Benchmark for Li2HgSnSe4 (Pmn21)

Density: calculated: r2SCAN+rVV10 5.2 g/cm³ | measured: 5.219 g/cm³ (single crystal, calculated from X-ray cell)
Band gap: calculated: r2SCAN+rVV10 1.39 eV; HSE06 1.90 eV | measured: 1.93 eV (single crystal)